Within HSE06-D3(BJ)//r2SCAN+rVV10 with a ωB97M-V cluster correction, the reaction O-BEt2* + NH3 → O-BEt(NH2)* + C2H6 (co-reactant's ligand exchange; following O-H* + BEt3 → O-BEt2* + C2H6; the grafted B is bonded to one O of the surface) on SiO2(101) (α-cristobalite, 4.9 single silanols/nm²) (1.63 nm² supercell) (remark: r2SCAN+rVV10 missed its lab check on barriers) is found to have an intrinsic activation energy (adsorbed state to transition state) of 1.65 eV, a ΔETS (vs. separated reactants) of 0.80 eV and a reverse activation energy relative to the adsorbed products of 1.96 eV.